Si on Al's site next to Y on Al's site in alpha-Al2O3 (R-3c) (charge 0, spin 1/2, about C3 symmetry, nucleus: O with 4 Al at 1.86 to 2.00 Å, 4.91 Å from the atom with the most spin, mean of 3 alike) was studied in r2SCAN on HSE06 geometries (remark: this charge is never the stable one; in a test radical the isotropic part was over 25% off the all-electron value), where its isotropic ¹⁷O hyperfine coupling a equals -3.62 MHz and its axial ¹⁷O hyperfine coupling b (A∥ = a + 2b) equals -0.58 MHz.